monoclinic zirconium dioxide (P2₁/c), (Ta_Zr–Ca_Zr) defect complex, lowest formation energy configuration for each q
functional: HSE06
remark: the supercell may bias an open shell's anisotropy; not checked against measurements
change in formation energy per unit tensile biaxial strain in the (001) plane for charge state -2 with the Fermi level at the valence band maximum: -180 meV/%
first derivative of the defect formation energy with respect to tensile strain, [100] uniaxial stress, q = -2, Fermi level pinned at the top of the valence band: -105 meV/%

F monomer on the bare WC(0001) surface with W termination
functional: rev-vdW-DF2
remark: not checked against measurements
adsorption energy referenced to the isolated gas-phase atom (negative if bound): -5.247 eV

Li segregated at the Σ3 (111)[11̄0] symmetric tilt grain boundary in fcc Cu, areal solute density 1/0.66 nm⁻²
functional: PBEsol
remark: only its sign in r2SCAN was checked against measurements
change in ideal work of separation per segregant atom, Rice-Wang thermodynamic model, segregant at its most favourable site on either fracture surface (negative if embrittling): -0.76 eV

4H-SiC(0001):H, reaction SiH4(g) + H* → SiH3* + H2(g) (exchange with a surface group; the molecule's Si atom gives one of its own H atoms to the leaving group, and takes the surface's) at a surface Si atom, surface cell area 0.98 nm²
functional: ωB97M-V//r2SCAN+rVV10 with a CCSD(T) cluster correction
remark: not checked against measurements; the path's product lies well above the lowest
reaction energy from separated reactants to separated products: 1.94 eV
energy of the adsorbed products relative to the separated reactants, before desorption: 1.89 eV
E_des (product): 0.05 eV

m-hafnia, (Sc_Hf–S_O) defect complex, charge +1, on the O site with 3 Hf at 2.04 to 2.14 Å, atom: Sc with 6 O at 2.02 to 2.29 Å and 1 S at 2.46 Å, part of the defect
functional: HSE06 ΔSCF on r2SCAN geometries
remark: such values missed their lab check, which had only other elements
Sc 2p core-level shift with respect to Sc_Hf in the -1 charge state: 0.20 eV

the gas-phase ligand exchange RuOF4 + BCl3 → RuOClF3 + BCl2F
functional: PBE0-D3(BJ)//ωB97X-D3(BJ)
remark: not checked against measurements
heat of reaction ΔH at 298 K: -99.1 kJ/mol

α-cristobalite SiO₂(101) surface with 4.9 single silanol groups per nm², Ga atom (in C4H11GaN2; bonded to 2 N, and to 2 O of the surface) of the adsorbed product of the step O-Ga(NMe2)2* + H → O-Ga(NMe2)(NMeCH2)* + H2 (earlier: Ga(NMe2)3 monomer binds at O-H and loses NMe2 as HNMe2), θ = 0.61 nm⁻²
functional: HSE06 ΔSCF on r2SCAN+rVV10 geometries
remark: its lab check passed, but had no case like this; its calibration, in a metal, may not carry over; the product may have lower forms
Ga 2p3/2 BE (vs. E_vac of the adsorbate-free surface, one-point calibration to experiment): 1123.72 eV

Mo in place of one Si atom 0.5 Å below the Si/Ti-terminated C54-TiSi2(131) surface, axes a < b < c
functional: r2SCAN+rVV10 on rescaled rev-vdW-DF2 geometries
remark: the same calculation in rev-vdW-DF2 missed its lab check on pure metals
substitution energy E_sub (Mo on the Si site, elemental solid reference states): 0.79 eV
energy change on moving the impurity to this site from an equivalent site 4.6 Å below the surface: -0.96 eV

Nb (Im-3m), Au on Nb's site at the 1/2⟨111⟩ screw dislocation, Burgers vector 1/2⟨111⟩, line along ⟨111⟩, one defect per 8.5 Å of line
functional: r2SCAN on PBEsol geometries
remark: this method missed its lab check in other metals; only the best place tried, as it's hardly bound or is repelled
dislocation binding energy E_b (E_b > 0 means attraction): -0.10 eV

amorphous In-Ga-Zn oxide (In:Ga:Zn = 2:1:3), O atom (bonded to 3 In and 1 Zn; 3.72 Å from the defect) at interstitial H (charge -1; as a hydroxyl; nearest metals Zn at 2.3 Å, Zn at 2.4 Å, Zn at 2.5 Å, Zn at 2.6 Å and In at 2.8 Å)
functional: r²SCAN
remark: such values missed their lab check; a learned potential made the glass; metals trap two of the electrons, and in HSE06 such forms are almost never as stable as charge +1; includes a lasting rearrangement of the glass
nuclear quadrupole coupling constant C_Q of ¹⁷O: -2.67 MHz
EFG asymmetry parameter η: 0.53

In-Ga-Zn oxide (amorphous, 1:1:4 metal atomic ratio), Ga atom (bonded to 4 O; to 5 O without the defect; 2.32 Å from the defect) at an O vacancy (charge +2; the missing O was bonded to 1 In, 1 Ga and 2 Zn; nearest metals Zn at 2.1 Å, Zn at 2.3 Å, Ga at 2.3 Å, In at 2.6 Å and Ga at 2.9 Å)
functional: LAK on r2SCAN geometries
remark: such values missed their lab check; a learned potential made the glass
⁷¹Ga quadrupole coupling constant (C_Q): -13.3 MHz

antiparallel bilayer of GaSe-type AlSe on SnS2 in AbC CbbC stacking, registry given bottom first, anions in caps, strained to a shared lattice constant a
functional: rev-vdW-DF2
remark: not checked against measurements
electrostatic potential step Δφ across the slab (vacuum above minus below): 53.2 mV

Mo(110)-(2×1)-O with O in threefold hollows at half-monolayer coverage, band of the umbrella of CH3 bonded to Si (3 modes per cell) at the reacting site after the step SiMe3(NMe2) → SiMe3* + NMe2*, 1.1 nm² supercell
functional: PBEsol
remark: not checked against measurements; the product may have lower forms
IR intensity per cell from the dynamic dipole normal to the surface: 14 km/mol

SiO2 on the polar faces of GaN, O atom (bonded to 3 Ga at 1.91 to 1.95 Å; 0.3 Å from the defect's centre; 1.4 Å into the GaN from the interface at the Ga face (0001) of GaN) at an N vacancy (charge -1; 1.3 Å into the GaN from the interface at the Ga face (0001) of GaN) in a stack
functional: PBEsol ΔSCF on HSE06 geometries
remark: atoms' shifts narrowly missed their lab check; one small model of the interface; atoms move off their sites; includes this model's interface dipole
O 1s BE shift (reference: mean peak position inside the amorphous SiO₂, defect absent): -1.03 eV
initial-state contribution to the O 1s core-level shift relative to the mean line position inside defect-free amorphous SiO₂: 0.89 eV
O 1s binding energy shift arising from final-state effects, relative to the average line inside the amorphous SiO₂ in the absence of the defect: -1.92 eV

clean (110) AlAs, reaction H2Se(g) → SeH* + H* (dissociative adsorption; SeH goes to the Al atom and H to the As atom) at two bonded surface atoms (bare Al and bare As), 1.36 nm² surface cell
functional: transition-state theory on r2SCAN+rVV10
remark: this method missed its lab check on barriers
common logarithm of the reaction rate in s⁻¹ per open site under 1 Torr of reactant gas at 550 °C: 4.5
common logarithm of the reaction rate in s⁻¹ per open site under 1 Torr of reactant gas at 700 °C: 4.2
log_10 k(400 °C) for barrier crossing by the adsorbed reactant (k in s⁻¹): 8.0
log_10 k(550 °C) for barrier crossing by the adsorbed reactant (k in s⁻¹): 8.9
log_10 k(700 °C) for barrier crossing by the adsorbed reactant (k in s⁻¹): 9.6

monoclinic As2Se3 (P21/c), Ni on As's site, on the 4e site with 3 Se neighbours at a mean 2.42 Å
functional: r2SCAN+rVV10 with HSE06 band edges
remark: a charge may not be stable; a further charge may be stable; this method missed its lab check
lower limit of the stable charge states: -3 e